C4H4O4N2 [P21/c] by r2SCAN+rVV10 => E_f -0.09 eV/atom
NaCeMgBr6 [P-31c] by HSE06 => calculated smallest direct gap 4.83 eV
CaZrIr4Si4 [P4/mmm] by r2SCAN => ρλ product along the least favorable axis 26.6 ×10⁻¹⁶ Ω m²
PdN2F2 [C2/m] by r2SCAN+rVV10 shifted to the HSE06 gap => refractive index in the long-wavelength limit 1.62, ε_inf 2.63, optical constant n at 589 nm 1.66, Δn(λ → ∞) 0.213, birefringence Δn at 589 nm 0.238, Abbe number 18